Computed values

| Compound | System | Functional | Remark | Result |
|---|---|---|---|---|
| regular Al-O bond near the interface of Al2O3 on In-terminated InAs(001) | 2.4 Å into the amorphous Al2O3 from interface 1, the upper cation-terminated (001) face of InAs against Al2O3, total charge 0, reaction: among the atoms of Al-O + H2, a step that breaks O-Al, O-Al, Al-O, Al-O, Al-O, Al-O and H-H and forms In-H, Al-O, Al-O, O-Al and O-H | r2SCAN+rVV10 | one path at one site in one model; not checked against measurements | relative energy of the initial state (zero: separated neutral site and H2 gas molecule) 0.33 eV; energy of the final state with respect to the neutral site plus free H2 0.48 eV |
| regular aluminum–oxygen bond near the interface of amorphous Al2O3 on monolayer WSe2 | 1.8 Å into the amorphous Al2O3 from interface 1, total charge 0, reaction: among the atoms of Al-O + H2, a step that breaks Al-O and H-H and forms Al-H, Al-O and O-H | HSE06+D3(BJ) | one path at one site in one model; an end point may not be fully relaxed; not checked against measurements | relative energy of the initial state (zero: separated neutral site and H2 gas molecule) 0.52 eV |
| regular Al-O bond near the interface of Al2O3 on As-terminated GaAs(001) | 2.7 Å into the amorphous Al2O3 from interface 1, the upper As-terminated (001) face of GaAs against Al2O3, total charge 0, reaction: Al-O + H2 → Al-H + H-O | RPBE | one path at one site in one model; the bonds that change differ from those named; not checked against measurements | relative energy of the initial state (zero: separated neutral site and H2 gas molecule) 0.65 eV; apparent activation energy relative to the separated neutral site and gas-phase H2 1.81 eV; energy of the final state with respect to the neutral site plus free H2 1.17 eV |
| O vacancy in the interfacial region between an amorphous Al2O3 film and the ZnO(11-20) substrate | 2.3 Å into the ZnO from interface 1, total charge 0, reaction: the O vacancy + H2 → 2 H on its cations | r2SCAN+rVV10 | one path at one site in one model; not checked against measurements | relative energy of the initial state (zero: separated neutral site and H2 gas molecule) 1.61 eV; energy of the final state with respect to the neutral site plus free H2 0.49 eV |